First-principles data

| formula | system | functional | remark | result |
|---|---|---|---|---|
| transition state for O diffusion into Al-terminated NiAl(100) | the most weakly bound atom of an adsorbed layer of 10.6 O atoms/nm² (7 per cell), with the others left on the surface, between its most stable site on the surface and that up to 2.15 Å deep | rev-vdW-DF2 | the layer reconstructs the surface, and other reconstructions may be lower; a whole plane shifted sideways, so it may depend on the slab's size; rough, as the saddle is mainly a motion of other atoms; the saddle leads to a state with a displaced host atom | wavenumber ν̃ of the lower of two localised O modes across the path in a static lattice 361 cm-1; vibrational wavenumber of O in the frozen host (upper of two modes normal to the path) 652 cm-1 |
| an extra O atom in amorphous Cu50Ta50 | in one cell, at the most stable site, with nearby atoms Ta 2.02, Ta 2.05, Ta 2.09, Ta 2.11 Å away | r2SCAN | a learned potential made the glass | lowest of the three O vibrational frequencies with host atoms fixed 393 cm-1; O local vibrational mode (LVM) frequency (middle of three, fixed host) 428 cm-1; frequency of the highest of three localized O vibrations with the host held fixed 623 cm-1 |
| excess oxygen atom in a-Ni50Ta50 | in one cell, at the highest saddle of the easiest endless path, with nearby atoms Ni 1.87, Ta 2.01, Ta 2.05, Ta 2.12 Å away | r2SCAN | a learned potential made the glass; no mode is imaginary here, as the unstable one also moves the host | lowest of the three O vibrational frequencies with host atoms fixed 265 cm-1; O local vibrational mode (LVM) frequency (middle of three, fixed host) 406 cm-1; frequency of the highest of three localized O vibrations with the host held fixed 607 cm-1 |
| interstitial O in the subsurface of Si/Ti-terminated TiSi(210) | axes b < c < a, the most weakly bound atom of an adsorbed layer of 10.3 O atoms/nm² (10 per cell), with the others left on the surface, most stable site up to 2.15 Å deep | rev-vdW-DF2 | - | lowest of the three vibrational frequencies of O (host atoms fixed) 389 cm-1; median of the three oxygen vibration frequencies in the rigid-lattice approximation 494 cm-1; frequency ν of the stiffest of the three localized O modes with the host held fixed 666 cm-1 |
| O penetration TS at CoSi2(110) (Co/Si-terminated) | the most weakly bound atom of an adsorbed layer of 4.9 O atoms/nm² (4 per cell), with the others left on the surface, between its most stable site on the surface and that up to 2.15 Å deep | rev-vdW-DF2 | - | wavenumber ν̃ of the lower of two localised O modes across the path in a static lattice 409 cm-1; vibrational wavenumber of O in the frozen host (upper of two modes normal to the path) 652 cm-1 |
| transition state of O penetration into the stepped Ir(211) surface | the most weakly bound atom of an adsorbed layer of 5.5 O atoms/nm² (4 per cell), with the others left on the surface, between its most stable site up to 2.15 Å deep and that 2.15 to 4.3 Å deep | rev-vdW-DF2 | - | wavenumber ν̃ of the lower of two localised O modes across the path in a static lattice 512 cm-1; vibrational wavenumber of O in the frozen host (upper of two modes normal to the path) 672 cm-1 |
| subsurface interstitial O under the Al/Ru-terminated RuAl(110) surface | 1.3 O atoms/nm², most stable site up to 2.15 Å deep | rev-vdW-DF2 | - | lowest of the three vibrational frequencies of O (host atoms fixed) 276 cm-1; median of the three oxygen vibration frequencies in the rigid-lattice approximation 333 cm-1; frequency ν of the stiffest of the three localized O modes with the host held fixed 543 cm-1 |